According to r²SCAN+U+rVV10, Na6TiBr8 (space group R-3m) has an electrons per atom (filled shells, Ti 3d) of 2.6, a band centre from the valence band top (filled shells, Ti 3d) of -1.03 eV, an electrons per atom (filled shells, Br 4p) of 5.7 and a band centre from the valence band top (filled shells, Br 4p) of -3.35 eV.
At the DFT-r2SCAN level, Sc2FeGa3 (space group P63/mmc, no. 194) shows an electrons per atom (filled shells, Ga 4p) of 2.5 and a band centre from the Fermi level (filled shells, Ga 4p) of -3.43 eV.
According to r²SCAN+rVV10, C18H16CdN14O2 (space group P-1, no. 2) has an electrons per atom (filled shells, N 2p) of 3.3, a band centre from the valence band top (filled shells, N 2p) of -4.22 eV, an electrons per atom (filled shells, H 1s) of 0.6 and a band centre from the valence band top (filled shells, H 1s) of -6.36 eV.
At the r²SCAN+rVV10 level, Rb3AcBi2Se6 (space group C2/m, no. 12) shows an electrons per atom (filled shells, Ac 5f) of 0.5, a band centre from the valence band top (filled shells, Ac 5f) of -2.57 eV, an electrons per atom (filled shells, Se 4p) of 4.8 and a band centre from the valence band top (filled shells, Se 4p) of -1.21 eV.
At the DFT-r2SCAN level, ScHf3Al8 (space group R3m) shows an electrons per atom (filled shells, Sc 3d) of 1.9, a band centre from the Fermi level (filled shells, Sc 3d) of -1.73 eV, an electrons per atom (filled shells, Hf 5d) of 3.2, a band centre from the Fermi level (filled shells, Hf 5d) of -2.04 eV, an electrons per atom (filled shells, Al 3p) of 2.3 and a band centre from the Fermi level (filled shells, Al 3p) of -3.99 eV.
At the r²SCAN+rVV10 level, K3CeY3Se8 (space group R-3m, no. 166) shows an electrons per atom (filled shells, K 3p) of 6.0, a band centre from the valence band top (filled shells, K 3p) of -12.96 eV, an electrons per atom (filled shells, Ce 5d) of 2.1, an electrons per atom (filled shells, Ce 4f) of 1.0, a band centre from the valence band top (filled shells, Ce 4f) of -0.52 eV and an electrons per atom (filled shells, Y 4d) of 1.7.
According to DFT-r2SCAN, Mg2In2Sn3 (space group Cmmm) has an electrons per atom (filled shells, Sn 5p) of 2.6 and a band centre from the Fermi level (filled shells, Sn 5p) of -3.25 eV.
At the DFT-r2SCAN level, Ni3Sn5Sb (space group P2/m, no. 10) shows an electrons per atom (filled shells, Ni 3d) of 8.9, a band centre from the Fermi level (filled shells, Ni 3d) of -2.15 eV, an electrons per atom (filled shells, Sn 5s) of 1.6, a band centre from the Fermi level (filled shells, Sn 5s) of -7.05 eV, an electrons per atom (filled shells, Sn 5p) of 2.5 and a band centre from the Fermi level (filled shells, Sn 5p) of -3.12 eV.
At the DFT-r2SCAN level, La2NiRh4Ge3 (space group P-4m2, no. 115) shows an electrons per atom (filled shells, La 5d) of 2.1, a band centre from the Fermi level (filled shells, La 5d) of -2.72 eV, an electrons per atom (filled shells, La 4f) of 0.2, a band centre from the Fermi level (filled shells, La 4f) of -1.99 eV, an electrons per atom (filled shells, Ni 3d) of 8.8 and a band centre from the Fermi level (filled shells, Ni 3d) of -1.73 eV.
At the DFT-r2SCAN level, Ba2IrPd3Sb4 (space group P-4m2) shows an electrons per atom (filled shells, Sb 5s) of 1.7, a band centre from the Fermi level (filled shells, Sb 5s) of -9.70 eV, an electrons per atom (filled shells, Sb 5p) of 3.7 and a band centre from the Fermi level (filled shells, Sb 5p) of -3.37 eV.
According to DFT-r2SCAN, TaVCo2 (space group P4/mmm, no. 123) has an electrons per atom (filled shells, Ta 5d) of 4.2, a band centre from the Fermi level (filled shells, Ta 5d) of -2.83 eV, an electrons per atom (filled shells, V 3d) of 3.9, a band centre from the Fermi level (filled shells, V 3d) of -1.96 eV, an electrons per atom (filled shells, Co 3d) of 7.7 and a band centre from the Fermi level (filled shells, Co 3d) of -2.74 eV.
At the DFT-r2SCAN level, Pd2Pt5In (space group Pbam, no. 55) shows an electrons per atom (filled shells, In 5p) of 2.1 and a band centre from the Fermi level (filled shells, In 5p) of -4.40 eV.
According to DFT-r2SCAN, Zn2GaSiAs4 (space group I-42m) has an electrons per atom (filled shells, As 4s) of 1.6, a band centre from the Fermi level (filled shells, As 4s) of -10.74 eV, an electrons per atom (filled shells, As 4p) of 4.0 and a band centre from the Fermi level (filled shells, As 4p) of -2.71 eV.
At the DFT-r2SCAN level, MgAu5Sb (space group P4/mmm, no. 123) shows an electrons per atom (filled shells, Au 5d) of 9.7, a band centre from the Fermi level (filled shells, Au 5d) of -4.69 eV, an electrons per atom (filled shells, Sb 5s) of 1.9, a band centre from the Fermi level (filled shells, Sb 5s) of -9.32 eV, an electrons per atom (filled shells, Sb 5p) of 3.5 and a band centre from the Fermi level (filled shells, Sb 5p) of -3.65 eV.
At the DFT-r2SCAN level, HfZrRh2Sb2 (space group R3m, no. 160) shows an electrons per atom (filled shells, Sb 5s) of 1.5, a band centre from the valence band top (filled shells, Sb 5s) of -10.07 eV, an electrons per atom (filled shells, Sb 5p) of 3.6 and a band centre from the valence band top (filled shells, Sb 5p) of -3.40 eV.
According to r²SCAN+rVV10, Ga3ZrCl7 (space group Cm, no. 8) has an electrons per atom (filled shells, Ga 4s) of 1.9, a band centre from the valence band top (filled shells, Ga 4s) of -2.72 eV, an electrons per atom (filled shells, Ga 4p) of 0.9, an electrons per atom (filled shells, Zr 4d) of 2.4, an electrons per atom (filled shells, Cl 3p) of 5.4 and a band centre from the valence band top (filled shells, Cl 3p) of -2.80 eV.